Calculated properties

compound, symmetry, method, result
AgSc6Te2, "P-62m, no. 189", r²SCAN, average partial charge on scandium by Bader partitioning 1.15 e; average partial charge on silver by Bader partitioning -2.95 e; average partial charge on tellurium by Bader partitioning -1.98 e
Zn4Pd4Mg3, "I4/mmm, no. 139", r²SCAN, average partial charge on magnesium by Bader partitioning 1.58 e; average partial charge on palladium by Bader partitioning -1.19 e; average partial charge on zinc by Bader partitioning 0.01 e
La3As2Te, "P-3m1, no. 164", r2SCAN+rVV10, average partial charge on lanthanum by Bader partitioning 1.61 e; average partial charge on arsenic by Bader partitioning -1.76 e; average partial charge on tellurium by Bader partitioning -1.32 e
Zn2AuY6, "Immm, no. 71", r²SCAN, average partial charge on yttrium by Bader partitioning 1.10 e; average partial charge on gold by Bader partitioning -2.89 e; average partial charge on zinc by Bader partitioning -1.85 e
Sc4Co2RuGa, R-3m, r²SCAN, average partial charge on scandium by Bader partitioning 1.46 e; average partial charge on cobalt by Bader partitioning -1.16 e; average partial charge on ruthenium by Bader partitioning -2.05 e; average partial charge on gallium by Bader partitioning -1.46 e
Ga8CuMg2, "P4/mmm, no. 123", r²SCAN, average partial charge on magnesium by Bader partitioning 1.59 e; average partial charge on copper by Bader partitioning -0.37 e; average partial charge on gallium by Bader partitioning -0.35 e
C4H12AgCsN2O8S4, "C2/c, no. 15", r2SCAN+rVV10, average partial charge on cesium by Bader partitioning 0.93 e; average partial charge on silver by Bader partitioning 0.63 e; average partial charge on carbon by Bader partitioning -0.20 e; average partial charge on oxygen by Bader partitioning -1.40 e; average partial charge on nitrogen by Bader partitioning -1.67 e; average partial charge on hydrogen by Bader partitioning 0.10 e
ZnPt3Pd4, "C2/m, no. 12", r²SCAN, average partial charge on palladium by Bader partitioning 0.02 e; average partial charge on platinum by Bader partitioning -0.23 e; average partial charge on zinc by Bader partitioning 0.64 e
LaCrAs2O8, "P-3m1, no. 164", r2SCAN+U, average partial charge on lanthanum by Bader partitioning 2.29 e; average partial charge on chromium by Bader partitioning 2.00 e; average partial charge on arsenic by Bader partitioning 2.89 e; average partial charge on oxygen by Bader partitioning -1.26 e
CuCeCsS3, "Cmcm, no. 63", r2SCAN+rVV10, average partial charge on cesium by Bader partitioning 0.82 e; average partial charge on cerium by Bader partitioning 1.92 e; average partial charge on copper by Bader partitioning 0.48 e; average partial charge on sulfur by Bader partitioning -1.07 e
NiCo4Zr, "F-43m, no. 216", r²SCAN, average partial charge on zirconium by Bader partitioning 1.59 e; average partial charge on cobalt by Bader partitioning -0.33 e; average partial charge on nickel by Bader partitioning -0.25 e
V2CrO6, "P-1, no. 2", r2SCAN+U, average partial charge on chromium by Bader partitioning 1.94 e; average partial charge on vanadium by Bader partitioning 2.25 e; average partial charge on oxygen by Bader partitioning -1.07 e
AuCsSe4, "Cmcm, no. 63", r2SCAN+rVV10, average partial charge on cesium by Bader partitioning 0.81 e; average partial charge on gold by Bader partitioning 0.15 e; average partial charge on selenium by Bader partitioning -0.24 e
Y2Sr2Si2O, "I4/mmm, no. 139", r²SCAN, average partial charge on strontium by Bader partitioning 1.37 e; average partial charge on yttrium by Bader partitioning 1.70 e; average partial charge on silicon by Bader partitioning -2.31 e; average partial charge on oxygen by Bader partitioning -1.52 e
NiAlAm3S7, P63, r²SCAN, average partial charge on nickel by Bader partitioning 0.80 e; average partial charge on aluminum by Bader partitioning 2.35 e; average partial charge on americium by Bader partitioning 1.79 e; average partial charge on sulfur by Bader partitioning -1.22 e
4H hexagonal perovskite RhBaO3, -, r²SCAN, average partial charge on barium by Bader partitioning 1.63 e; average partial charge on rhodium by Bader partitioning 1.57 e; average partial charge on oxygen by Bader partitioning -1.07 e
CrRaTeO6, "C2, no. 5", r²SCAN, average partial charge on radium by Bader partitioning 1.75 e; average partial charge on chromium by Bader partitioning 2.07 e; average partial charge on tellurium by Bader partitioning 3.38 e; average partial charge on oxygen by Bader partitioning -1.20 e
NpLiRb2Cl6, "C2/m, no. 12", r2SCAN+U, average partial charge on rubidium by Bader partitioning 0.89 e; average partial charge on lithium by Bader partitioning 0.92 e; average partial charge on neptunium by Bader partitioning 2.08 e; average partial charge on chlorine by Bader partitioning -0.80 e
NiMg2As2, "P63/mmc, no. 194", r²SCAN, average partial charge on magnesium by Bader partitioning 1.65 e; average partial charge on nickel by Bader partitioning -0.32 e; average partial charge on arsenic by Bader partitioning -1.49 e
PtLa2Ge6, "C2/m, no. 12", r²SCAN, average partial charge on lanthanum by Bader partitioning 1.50 e; average partial charge on platinum by Bader partitioning -1.12 e; average partial charge on germanium by Bader partitioning -0.31 e
Ru3NbTa4, "P4/mmm, no. 123", r²SCAN, average partial charge on tantalum by Bader partitioning 0.95 e; average partial charge on niobium by Bader partitioning 0.10 e; average partial charge on ruthenium by Bader partitioning -1.30 e
PaIn2NaBr8, "P2/m, no. 10", r2SCAN+rVV10, average partial charge on sodium by Bader partitioning 0.88 e; average partial charge on indium by Bader partitioning 0.76 e; average partial charge on protactinium by Bader partitioning 2.40 e; average partial charge on bromine by Bader partitioning -0.60 e
PaSr2Cs3Te6, "C2/m, no. 12", r2SCAN+rVV10, average partial charge on cesium by Bader partitioning 0.76 e; average partial charge on strontium by Bader partitioning 1.48 e; average partial charge on protactinium by Bader partitioning 1.97 e; average partial charge on tellurium by Bader partitioning -1.20 e
NbFe8Al3, P3m1, r²SCAN, average partial charge on niobium by Bader partitioning 0.93 e; average partial charge on iron by Bader partitioning -0.51 e; average partial charge on aluminum by Bader partitioning 1.06 e